Calculated properties

Within r²SCAN, Nb3CrMn8 [Cm] is found to have a magnetic moment on the chromium atom of 3.20 μ_B. Within r²SCAN, C14 TaFe₂ is found to have a magnetic moment on the tantalum atom of -0.27 μ_B. Al6 Cu5 Mn1 [Immm, No. 71] was studied in r²SCAN, where its magnetic moment on the manganese atom equals 2.41 μ_B. Within r2SCAN+rVV10, Gd1 I2 [R3m, No. 160] is found to have a magnetic moment on the gadolinium atom of 7.41 μ_B.